DFT results

compound & symmetry & case & theory & remark & result \\
\hline
monoclinic W$_{4}$STe$_{7}$ & #6 & arsenic on the tellurium site (AsTe) (site 6 of 7), substituted fraction x = 1/14 & rVV10 & doubtful: the moment doesn't fit the electron count, so bands are partly filled on this k-mesh & cell spin magnetic moment 0.631 μB; largest single-site spin moment (m$_{max}$) 0.104 μB \\
In2GaAl5N8 & Cm & neutral N vacancy (site 6 of 8), 32-atom cell & DFT-PBEsol & doubtful: the moment doesn't fit the electron count, so bands are partly filled on this k-mesh & cell spin magnetic moment 0.778 μB; largest single-site spin moment (m$_{max}$) 0.054 μB \\
trigonal CdZnTe$_{2}$ & #156 & indium on the cadmium site (InCd) (site 2 of 3), x_In = 11.1% & DFT-r2SCAN & - & cell spin magnetic moment 0.914 μB; largest single-site spin moment (m$_{max}$) 0.190 μB \\
orthorhombic In$_{5}$NAs$_{4}$ & #44 & iron on the indium site (FeIn) (next to 2 N), substituted fraction x = 1/15 & HISS & - & cell spin magnetic moment 5.023 μB; largest single-site spin moment (m$_{max}$) 3.815 μB \\
cubic BiNaCs$_{2}$Cl$_{6}$ & - & oxygen on the chlorine site (OCl), substituted fraction x = 1/18 & TASK & - & cell spin magnetic moment 1.01 μB; largest single-site spin moment (m$_{max}$) 0.361 μB \\
trigonal AcLiSbH & #156 & neutral actinium vacancy (VAc), calculated in a cell of 32 atoms & DD-r2SCANH & doubtful & cell spin magnetic moment 0.000 μB; largest single-site spin moment (m$_{max}$) 0.000 μB \\
delta-SrSiO$_{3}$ & - & sodium on the strontium site (NaSr) (site 3 of 3), substituted fraction x = 1/6 & r2SCAN+rVV10 & - & cell spin magnetic moment 1 μB; largest single-site spin moment (m$_{max}$) 0.197 μB \\
trigonal Zn$_{3}$HgCd$_{2}$Se$_{6}$ & #156 & neutral hydrogen in an interstitial position ($\mathrm{H_{i}}$), calculated in a cell of 36 atoms & EV93 & doubtful: the moment doesn't fit the electron count, so bands are partly filled on this k-mesh & cell spin magnetic moment 0.805 μB; largest single-site spin moment (m$_{max}$) 0.125 μB \\
triclinic Ag$_{3}$RbTe$_{2}$ & #2 & manganese on the silver site (MnAg) (next to 7 Ag and 3 Te), substituted fraction x = 1/18 & DFT (LDA) & doubtful: the moment doesn't fit the electron count, so bands are partly filled on this k-mesh & cell spin magnetic moment 4.25 μB; largest single-site spin moment (m$_{max}$) 4.042 μB \\
orthorhombic Cd$_{3}$Mg$_{2}$SSe$_{4}$ & #44 & arsenic on the selenium site (AsSe) (next to 1 Cd and 3 Mg), substituted fraction x = 1/12 & DFT-PBEsol & doubtful: it relaxed to a cell whose proportions differ from the given one's by over 8% & cell spin magnetic moment 0.671 μB; largest single-site spin moment (m$_{max}$) 0.209 μB \\
tetragonal Mg$_{3}$BN$_{3}$ & #123 & germanium on the boron site (GeB), substituted fraction x = 1/8 & TASK & doubtful & cell spin magnetic moment 1 μB \\
Ba3Hf2O7 & I4/mmm & Lu substituting for Hf, 1 in 4 & RS-DDH & doubtful & cell spin magnetic moment 1 μB \\